{"formula": "carbon-doped oxide (SiCOH) with one CH3 for every three Si (amorphous Si30C10O55H30 model)", "case": "reaction Si-O + H2 → Si-H + H-O of one molecule with one Si-O bond, for a single site chosen for its low-energy product, bond length 1.63 Å, the Si under attack bound to 3 O and 1 C and the departing O to 2 Si at 145° to that bond", "xc": "r2SCAN on r2SCAN+rVV10 geometries", "remark": "barely checked against measurements; the glass is a bond-switching model; probably about 0.2 eV too low, to judge by coupled cluster on molecules", "transition-state energy relative to the gas-phase molecule and pristine glass [eV]": 2.64, "barrier to reaction from the molecule's energetically most favourable state beside the bond [eV]": 2.61}
{"formula": "clean C54-TiSi2(001)", "case": "reaction [C2H3O2]* + Hf(NMe2)4 → NMe2* + [C2H3O2]Hf(NMe2)3* (Hf(NMe2)4 = tetrakis(dimethylamido)hafnium) at a full inhibitor layer of acetic acid (bound by AcOH → C2H3O2* + H*; 3.2 per nm²), less one molecule per cell,, slab cell with a surface area of 1.57 nm²", "xc": "rev-vdW-DF2//r2SCAN+rVV10", "remark": "not checked against measurements; an unconfirmed saddle; the slab has a lower form", "apparent barrier (transition state vs. separated reactants) [eV]": -0.09, "activation barrier from the adsorbed state [eV]": 1.40}
{"formula": "bare Ru(0001)", "case": "reaction [C6H17N2Si]* + HfCp(OMe)3 → OMe* + [C6H17N2Si]Hf(C5H5)(OMe)2* (HfCp(OMe)3 = (cyclopentadienyl)trimethoxohafnium) at a full inhibitor layer of bis(dimethylamino)dimethylsilane (bound by SiMe2(NMe2)2 → SiC6H17N2* + ½ H2; 1.9 per nm²), 1.57 nm² cell", "xc": "r2SCAN+rVV10", "remark": "not checked against measurements; from a constrained structure, not a true saddle", "apparent barrier (transition state vs. separated reactants) [eV]": 1.83, "activation barrier from the adsorbed state [eV]": 2.61}
{"formula": "clean Pt(111)", "case": "reaction Mo(C6H6)2 → C12H11Mo* + H* (by C-H scission), slab cell with a surface area of 1.07 nm²", "xc": "rev-vdW-DF2//r2SCAN+rVV10", "remark": "r2SCAN+rVV10 missed its lab check on barriers; crowded by its periodic images; its electronic state is in doubt", "apparent barrier (transition state vs. separated reactants) [eV]": -1.60}
{"formula": "β-Si3N4(0001) with 6.0 OH and 6.0 NH per nm²", "case": "reaction O-H* + MoCl5 → O-MoCl4* + HCl, 1.50 nm² cell", "xc": "r2SCAN+rVV10", "remark": "this method missed its lab check on barriers; a higher saddle may lie on the way; the slab has a lower form", "apparent barrier (transition state vs. separated reactants) [eV]": 0.04}
{"formula": "bare Mo(110)", "case": "reaction Mo(NtBu)2(NMe2)2 → Mo(NtBu)(NMe2)2* + NtBu* (Mo(NtBu)2(NMe2)2 = bis(tert-butylimido)bis(dimethylamido)molybdenum) at a full inhibitor layer of butylphosphonic acid (bound by BuPO3H2 → PC4H10O3* + ½ H2; 5.9 per nm²), less one molecule per cell,, 1.54 nm² cell", "xc": "rev-vdW-DF2//r2SCAN+rVV10", "remark": "not checked against measurements; a structure isn't fully relaxed; a surface atom is drawn up, over an unknown barrier; from a constrained structure, not a true saddle; its electronic state is in doubt; the reference layer relaxed to a lower form", "apparent barrier (transition state vs. separated reactants) [eV]": 7.03, "activation barrier from the adsorbed state [eV]": 7.59, "change in transition-state energy due to the inhibitor (inhibited − uninhibited, most favorable site on each) [eV]": 11.23}
{"formula": "phosphosilicate glass (PSG) with P:Si = 1:8 (Si32P4O74 model)", "case": "reaction P-O + H2 → P-H + H-O of one molecule with one P-O bond, single representative site, bond length 1.55 Å, bond angle 145° at the leaving O, nearest neighbors 4 O for the attacked P and 1 P and 1 Si for the leaving O", "xc": "PBE0-D3(BJ) on r2SCAN+rVV10 geometries", "remark": "barely checked against measurements; the glass is a bond-switching model; probably about 0.2 eV too low, to judge by coupled cluster on molecules; the highest of 2 saddles; the H passes by way of another atom; a higher saddle may lie on the way", "transition-state energy relative to the gas-phase molecule and pristine glass [eV]": 2.23, "barrier to reaction from the molecule's energetically most favourable state beside the bond [eV]": 2.07}
{"formula": "OH-terminated wz-CoO(0001), 5.7 bridge-bonded OH per nm², a model for cobalt's native oxide", "case": "reaction C6H6N* + H2O → aniline + OH* at a full inhibitor layer of aniline (bound by aniline + OH* → C6H6N* + H2O; 3.6 per nm²), slab cell with a surface area of 1.40 nm²", "xc": "optB88-vdW//r2SCAN+rVV10", "remark": "r2SCAN+rVV10 missed its lab check on layers' densities and losses; this method nearly closes the oxide's gap", "apparent barrier (transition state vs. separated reactants) [eV]": -0.59, "ΔE_rxn (separated reactants → adsorbed products) [eV]": -0.63, "reaction energy including product desorption, relative to the separated reactants [eV]": 0.50, "annealed-surface reaction energy, separated reactants to separated products [eV]": 0.13, "product desorption energy [eV]": 1.12}
{"formula": "disordered RuO2 layer on Ru(0001), with 3.8 OH per nm² (a model of ruthenium's native oxide)", "case": "reaction O-H* + Ru(tmm)(CO)3 → O-Ru(CO)3(tmm·H)* (Ru(tmm)(CO)3 = tricarbonyl(trimethylenemethane)ruthenium) at a full inhibitor layer of (dimethylamino)trimethylsilane (bound by SiMe3(NMe2) + H* → SiC3H9* + C2H7N; 2.5 per nm²), less one molecule per cell,, 1.57 nm² cell", "xc": "optB88-vdW//r2SCAN+rVV10", "remark": "not checked against measurements; its electronic state is in doubt; one patch of a glass that a learned potential made; other bonds change too", "apparent barrier (transition state vs. separated reactants) [eV]": 0.60, "activation barrier from the adsorbed state [eV]": 1.24, "change in transition-state energy due to the inhibitor (inhibited − uninhibited, most favorable site on each) [eV]": 0.79, "ΔE_rxn (separated reactants → adsorbed products) [eV]": -0.24}
{"formula": "clean W(110)", "case": "reaction [C6H5N]H* + Hf(MeCp)2Me(OMe) → [C6H5N]Hf(MeCp)2(OMe)* + CH4 (Hf(MeCp)2Me(OMe) = methoxo(methyl)bis(methylcyclopentadienyl)hafnium) at a full inhibitor layer of aniline (bound by aniline → C6H6N* + ½ H2; 2.0 per nm²), slab cell with a surface area of 1.48 nm²", "xc": "r2SCAN+rVV10", "remark": "not checked against measurements; a spectator ligand has slipped on or left its metal", "apparent barrier (transition state vs. separated reactants) [eV]": 0.31, "activation barrier from the adsorbed state [eV]": 1.44}
{"formula": "carbon-doped oxide (SiCOH) with one CH3 per Si (amorphous Si22C22O33H66 model)", "case": "reaction Si-O + HBr → Si-Br + H-O of one molecule with one Si-O bond, at a typical Si–O–Si linkage of 148°, breaking bond 1.63 Å, target Si bonded to 3 O and 1 C, leaving O to 2 Si", "xc": "PBE0-D3(BJ) on r2SCAN+rVV10 geometries", "remark": "barely checked against measurements; the glass is a bond-switching model; probably about 0.2 eV too low, to judge by coupled cluster on molecules", "transition-state energy relative to the gas-phase molecule and pristine glass [eV]": 1.19, "barrier to reaction from the molecule's energetically most favourable state beside the bond [eV]": 1.44}
{"formula": "amorphous TiO2 film surface with an areal OH density of 4.1/nm²", "case": "reaction O-H* + MoCl5 → O-MoCl4* + HCl at a full inhibitor layer of ethanol (bound by EtOH + OH* → C2H5O* + H2O; 4.1 per nm²), less one molecule per cell,, slab cell with a surface area of 1.46 nm²", "xc": "optB88-vdW//r2SCAN+rVV10", "remark": "not checked against measurements; from a constrained structure, not a true saddle; one patch of a glass that a learned potential made; the products lie above the transition state", "apparent barrier (transition state vs. separated reactants) [eV]": -0.52, "change in transition-state energy due to the inhibitor (inhibited − uninhibited, most favorable site on each) [eV]": 0.38}
{"formula": "clean Cu(111)", "case": "reaction [CO2]H* + RuO4 → [CO2]ORuO2(OH)* at a full inhibitor layer of HCOOH (bound by HCOOH → CHO2* + ½ H2; 6.7 per nm²), slab cell with a surface area of 1.48 nm²", "xc": "r2SCAN+rVV10", "remark": "not checked against measurements", "apparent barrier (transition state vs. separated reactants) [eV]": -0.35, "activation barrier from the adsorbed state [eV]": 1.24, "ΔE_rxn (separated reactants → adsorbed products) [eV]": -1.93}
{"formula": "amorphous HfO2 with 6.7 OH per nm²", "case": "reaction O-H* + Ru(EtCp)2 → O-Ru(EtCp)* + EtCpH (Ru(EtCp)2 = bis(ethylcyclopentadienyl)ruthenium) at a full inhibitor layer of acetylacetone (enol) (bound by Hacac + OH* → C5H7O2* + H2O; 3.3 per nm²), less one molecule per cell,, 1.19 nm² cell", "xc": "HSE06-D3(BJ)//r2SCAN+rVV10", "remark": "not checked against measurements; a higher saddle may lie on the way; from a constrained structure, not a true saddle; one patch of a glass that a learned potential made", "apparent barrier (transition state vs. separated reactants) [eV]": 2.51, "change in transition-state energy due to the inhibitor (inhibited − uninhibited, most favorable site on each) [eV]": 1.78}
{"formula": "amorphous SiOCN network in which 11% of the atoms are hydrogen (simulation cell Si40O40N18C10H14)", "case": "reaction Si-O + NH3 → Si-NH2 + H-O of one molecule with one Si-O bond, averaged over 3 representative bonds", "xc": "r2SCAN+rVV10", "remark": "barely checked against measurements; the glass is a bond-switching model; probably about 0.2 eV too low, to judge by coupled cluster on molecules; at some sites the attacked bond doesn't fully break; at some sites the search may have missed a lower form", "transition-state energy relative to the gas-phase molecule and pristine glass [eV]": 2.16, "barrier to reaction from the molecule's energetically most favourable state beside the bond [eV]": 2.74}
{"formula": "amorphous SiO2 film surface with an areal OH density of 4.1/nm²", "case": "reaction O-H* + Ru(EtCp)2 → O-Ru(EtCp)* + EtCpH (Ru(EtCp)2 = bis(ethylcyclopentadienyl)ruthenium) at a full inhibitor layer of tris(dimethylamino)(methyl)silane (bound by SiMe(NMe2)3 + H* → SiC5H15N2* + C2H7N; 1.4 per nm²), less one molecule per cell,, slab cell with a surface area of 1.45 nm²", "xc": "HSE06-D3(BJ)//r2SCAN+rVV10", "remark": "not checked against measurements; one patch of a glass that a learned potential made; the slab has a lower form", "apparent barrier (transition state vs. separated reactants) [eV]": 1.06, "activation barrier from the adsorbed state [eV]": 2.31, "ΔE_rxn (separated reactants → adsorbed products) [eV]": -0.07, "reaction energy including product desorption, relative to the separated reactants [eV]": 1.68}